HSE06 on r2SCAN geometries gives an O atom (bonded to 4 In at 2.08 to 2.61 Å) in amorphous indium zinc oxide with an atomic In:Zn ratio of 5:1 (no defects, quench #4) (remark: such values missed their lab check; a learned potential made the glass) a C_Q (e²qQ/h) of ¹⁷O of 3.79 MHz.

HSE06 on r2SCAN geometries predicts that an O atom (bonded to 1 In and 2 Ga; 2.95 Å from the defect) at an O vacancy with one H 2.0 Å away (charge -1; as H on metal; the missing O was bonded to 1 In and 2 Ga; the metals nearest to the vacant site are Ga at 1.5 Å, In at 1.6 Å, Ga at 2.3 Å, Ga at 3.3 Å and Zn at 3.6 Å) in amorphous 1:4:1 indium-gallium-zinc oxide (remark: such values missed their lab check; a learned potential made the glass; metals trap two of the electrons, and in HSE06 such forms are almost never as stable as charge +1) has a C_Q (e²qQ/h) of ¹⁷O of 6.34 MHz.

LAK on r2SCAN geometries predicts that an O atom (neighbours In at 2.05 Å (which has 5 O), In at 2.09 Å (5 O), In at 2.19 Å (6 O); 2.8 Å from the defect) at interstitial H (charge -1; as H on metal; nearest metals Ga at 1.6 Å, In at 2.3 Å, In at 2.9 Å, In at 3.5 Å and In at 3.6 Å) in amorphous indium gallium oxide with an atomic In:Ga ratio of 2:1 (remark: such values missed their lab check; a learned potential made the glass; usually not the lowest form at this charge; includes a lasting rearrangement of the glass; the sign means little, as η is near 1) has a C_Q (e²qQ/h) of ¹⁷O of -4.81 MHz and a quadrupolar asymmetry of 0.90.

LAK on r2SCAN geometries predicts that an O atom (bonded to 3 Ga; 3.04 Å from the defect) at interstitial H (charge -1; as H on metal; nearest metals Ga at 1.7 Å, Ga at 1.8 Å, Ga at 2.8 Å, Ga at 3.0 Å and Ga at 3.6 Å) in amorphous gallium zinc oxide with an atomic Ga:Zn ratio of 5:1 (remark: such values missed their lab check; a learned potential made the glass; usually not the lowest form at this charge; includes a lasting rearrangement of the glass) has a C_Q (e²qQ/h) of ¹⁷O of 4.63 MHz.

DFT (r2SCAN) predicts that an O atom (bonded to 1 In and 2 Zn; to 2 In and 2 Zn without the defect; 1.74 Å from the defect) at an O vacancy holding two H (charge +2; as one H on metal and a hydroxyl; the missing O was bonded to 2 In and 1 Ga; nearest metals Ga at 1.8 Å, In at 2.3 Å, In at 2.4 Å, Zn at 3.4 Å and Zn at 3.7 Å) in amorphous 5:1:6 indium-gallium-zinc oxide (remark: such values missed their lab check; a learned potential made the glass) has a C_Q (e²qQ/h) of ¹⁷O of 3.53 MHz and a quadrupolar asymmetry of 0.37.

LAK on r2SCAN geometries gives an O atom (neighbours Ga at 1.85 Å (which has 4 O), Ga at 1.90 Å (4 O), Zn at 1.94 Å (4 O); 2.88 Å from the defect) at an O vacancy (charge +2; the missing O was bonded to 1 Ga and 3 Zn; nearest metals Zn at 2.1 Å, Ga at 2.3 Å, Zn at 2.5 Å, Zn at 2.7 Å and Zn at 2.9 Å) in amorphous gallium zinc oxide with an atomic Ga:Zn ratio of 1:2 (remark: such values missed their lab check; a learned potential made the glass; includes a lasting rearrangement of the glass) a C_Q (e²qQ/h) of ¹⁷O of 5.97 MHz and a quadrupolar asymmetry of 0.65.

HSE06 on r2SCAN geometries gives an O atom (bonded to 1 In and 2 Ga; 2.58 Å from the defect) at an O vacancy with one H 2.3 Å away (charge -1; as H on metal; the missing O was bonded to 2 In and 1 Ga; the metals nearest to the vacant site are Ga at 1.4 Å, In at 1.8 Å, In at 2.2 Å, Ga at 3.3 Å and Zn at 3.5 Å) in InGaZnO4 (amorphous, quench rate = 3 K/ps) (remark: such values missed their lab check; a learned potential made the glass; metals trap two of the electrons, and in HSE06 such forms are almost never as stable as charge +1) a C_Q (e²qQ/h) of ¹⁷O of 6.49 MHz.

DFT (r2SCAN) gives an O atom (bonded to 2 In and 2 Zn; 3.85 Å from the defect) at an O vacancy (charge +2; the missing O was bonded to 4 Zn; nearest metals Zn at 1.8 Å, Zn at 1.9 Å, Zn at 2.0 Å, Zn at 2.1 Å and Zn at 3.0 Å) in amorphous indium zinc oxide with an atomic In:Zn ratio of 1:3 (remark: such values missed their lab check; a learned potential made the glass) a C_Q (e²qQ/h) of ¹⁷O of -3.18 MHz and a quadrupolar asymmetry of 0.31.

DFT (r2SCAN) predicts that an O atom (bonded to 3 Ga at 1.87 to 1.96 Å) in amorphous indium gallium oxide with an atomic In:Ga ratio of 1:5 (no defects, quench #6) (remark: such values missed their lab check; a learned potential made the glass) has a C_Q (e²qQ/h) of ¹⁷O of 4.96 MHz and a quadrupolar asymmetry of 0.10.

DFT (r2SCAN) gives an O atom (bonded to 1 In and 2 Ga; 3.46 Å from the defect) at an O vacancy holding two H (charge +2; as one H on metal and a hydroxyl; the missing O was bonded to 3 Ga; nearest metals Ga at 1.8 Å, Ga at 2.3 Å, Ga at 2.7 Å, Ga at 3.0 Å and Ga at 3.0 Å) in amorphous indium gallium oxide with an atomic In:Ga ratio of 1:2 (remark: such values missed their lab check; a learned potential made the glass) a C_Q (e²qQ/h) of ¹⁷O of 4.32 MHz and a quadrupolar asymmetry of 0.64.

HSE06 on r2SCAN geometries gives an O atom (bonded to 2 Ga and 1 Zn at 1.83 to 1.95 Å) in amorphous Ga-Zn oxide (Ga:Zn = 2:1) (defect-free, quenched sample 4) (remark: such values missed their lab check; a learned potential made the glass) a C_Q (e²qQ/h) of ¹⁷O of 6.29 MHz.

DFT (r2SCAN) predicts that an O atom (bonded to 4 In at 2.18 to 2.26 Å) in amorphous In-Ga oxide (In:Ga = 3:1) (defect-free, quenched sample 5) (remark: such values missed their lab check; a learned potential made the glass) has a C_Q (e²qQ/h) of ¹⁷O of -2.71 MHz and a quadrupolar asymmetry of 0.83.